First-principles data

a-SiO2 (1 OH per 6 Si, Si36O75H6 supercell), reaction Si-OH + H2 → Si-H + H2O of one molecule with one Si-OH bond, for a single site chosen for its low-energy transition state, bond length 1.62 Å, the Si under attack bound to 4 O and the departing O to 1 H and 1 Si at 114° to that bond; r²SCAN+rVV10 (remark: barely checked against measurements; the glass is a bond-switching model; probably about 0.2 eV too low, to judge by coupled cluster on molecules; the highest of 2 saddles); reaction barrier measured from the free molecule and the empty glass: 2.20 eV; E_act with respect to the molecule's most favorable state next to the bond: 2.33 eV
bare Pt(111), reaction Ru(tmm)(CO)3 → Ru(tmm)(CO)2* + CO* (Ru(tmm)(CO)3 = tricarbonyl(trimethylenemethane)ruthenium), 1.07 nm² cell; RPBE//r²SCAN+rVV10 (remark: r2SCAN+rVV10 missed its lab check on barriers; its electronic state is in doubt); ETS relative to the separated reactants: -0.78 eV